Calculated properties

Calculations on AgPS (#62) (+1.2% biaxial strain parallel to (001)) with DFT (PBEsol) yield a lowest zone-center optical phonon frequency (negative if imaginary) of 18.95 cm⁻¹.